Computed values

When an isolated slab with 8 metal-atom layers built from bulk ferroelectric Pca21 ZrO2 in the (110) orientation (polar axis c, with 1 NH3 taken up on each face per 37 Å² cell) is calculated with r²SCAN+rVV10 (remark: not checked against measurements), the change from the bulk in the spacing between cation layers 1 and 2 (counted from the surface, mean of both faces) is -7.5 %, the change from the bulk in the spacing between cation layers 2 and 3 (counted from the surface, mean of both faces) is 3.3 %, the change from the bulk in the spacing between cation layers 3 and 4 (counted from the surface, mean of both faces) is -2.0 % and the change from the bulk in the spacing between cation layers 4 and 5 (counted from the surface, mean of both faces) is 1.1 %. When a freestanding Ga2O3 membrane with (-201) faces and 6 cation layers, taken from the β polymorph (C2/m) (indexed on a 12.2 × 3.0 × 5.8 Å cell, 2×1 cell, with 2 HCl taken up on each face per 45 Å² cell) is calculated with r²SCAN+rVV10 (remark: not checked against measurements), the change from the bulk in the spacing between cation layers 1 and 2 (counted from the surface, mean of both faces) is 3.3 %, the change from the bulk in the spacing between cation layers 2 and 3 (counted from the surface, mean of both faces) is -0.6 % and the change from the bulk in the spacing between cation layers 3 and 4 (counted from the surface, mean of both faces) is 0.8 %. When a free-standing (110) film of 6 cation layers cut from tetragonal (P42/nmc) HfO2 (indexed on a 3.6 × 3.6 × 5.2 Å cell, with 1 HCl taken up on each face per 26 Å² cell) is calculated with r²SCAN+rVV10 (remark: not checked against measurements; the film left that phase as it relaxed, and what it became depends on the search), the change from the bulk in the spacing between cation layers 1 and 2 (counted from the surface, mean of both faces) is 3.2 %, the change from the bulk in the spacing between cation layers 2 and 3 (counted from the surface, mean of both faces) is 4.1 % and the change from the bulk in the spacing between cation layers 3 and 4 (counted from the surface, mean of both faces) is 3.9 %. When a free-standing (0001) film of 6 cation layers cut from layered hexagonal (P63/mmc) ZnO (indexed on a 3.4 × 3.4 × 4.4 Å cell, bare) is calculated with r²SCAN+rVV10 (remark: this method missed its lab check), the change from the bulk in the spacing between cation layers 1 and 2 (counted from the surface, mean of both faces) is -2.2 %, the change from the bulk in the spacing between cation layers 2 and 3 (counted from the surface, mean of both faces) is 0.4 % and the change from the bulk in the spacing between cation layers 3 and 4 (counted from the surface, mean of both faces) is -0.2 %. We ran r²SCAN+rVV10 on an isolated slab with 4 metal-atom layers built from bulk P42/nmc Hf0.5Zr0.5O2 in the (110) orientation (indexed on a 3.6 × 3.6 × 5.2 Å cell, Hf and Zr in alternate planes, bare, held to its symmetry) (remark: this method missed its lab check; keeps its phase only while its symmetry is held) and found that its change from the bulk in the spacing between cation layers 1 and 2 (counted from the surface, mean of both faces) is 3.0 % and its change from the bulk in the spacing between cation layers 2 and 3 (counted from the surface, mean of both faces) is 1.4 %. We ran r²SCAN+rVV10 on a free-standing (01-12) film of 8 cation layers cut from α (corundum, R-3c) Al2O3 (indexed on a 4.8 × 4.8 × 13.0 Å cell, in-plane lattice relaxed, with areas as cut, bare) (remark: this method missed its lab check) and found that its change from the bulk in the spacing between cation layers 1 and 2 (counted from the surface, mean of both faces) is -9.4 %, its change from the bulk in the spacing between cation layers 2 and 3 (counted from the surface, mean of both faces) is 2.8 %, its change from the bulk in the spacing between cation layers 3 and 4 (counted from the surface, mean of both faces) is -0.5 % and its change from the bulk in the spacing between cation layers 4 and 5 (counted from the surface, mean of both faces) is 0.1 %. When a free-standing (001) film of 6 cation layers cut from brookite (Pbca) TiO2 (indexed on a 9.2 × 5.4 × 5.1 Å cell, at -2% biaxial strain, bare) is calculated with r²SCAN+rVV10 (remark: this method missed its lab check), the change from the bulk in the spacing between cation layers 1 and 2 (counted from the surface, mean of both faces) is -2.9 %, the change from the bulk in the spacing between cation layers 2 and 3 (counted from the surface, mean of both faces) is 1.7 % and the change from the bulk in the spacing between cation layers 3 and 4 (counted from the surface, mean of both faces) is -0.4 %. We ran r²SCAN+rVV10 on a (0001) slab in vacuum with 2 cation layers cleaved from bulk wurtzite GaN (space group P6_3mc) (2×2 cell, with 3 × (F⁻ added on the positive face and H⁺ added on the negative face) per 35 Å² cell) (remark: not checked against measurements) and found that its change from the bulk in the spacing between cation layers 1 and 2 (counted from the polarization's positive face) is -0.3 %.